Calculated properties

We ran the Bethe-Salpeter equation (on r2SCAN's bands) on Rb3RhF6 [Fm-3m, No. 225] and found that its height of the lowest singlet exciton above the lowest triplet is 601.6 meV and its binding energy of the lowest singlet exciton by the Bethe-Salpeter equation is 4.745 eV.

When diamminedichlorocadmium [C2/m, No. 12] is calculated with the Bethe-Salpeter equation (on r2SCAN's bands), the height of the lowest singlet exciton above the lowest triplet is 368.9 meV, the binding energy of the lowest singlet exciton by the Bethe-Salpeter equation is 0.601 eV and the height of the first bright exciton above the lowest singlet is 372 meV.

We ran the Bethe-Salpeter equation (on r2SCAN's bands) on SnGeF4 [P21, No. 4] and found that its height of the lowest singlet exciton above the lowest triplet is 1012.3 meV, its binding energy of the lowest singlet exciton by the Bethe-Salpeter equation is 0.972 eV and its height of the first bright exciton above the lowest singlet is 0.000 meV.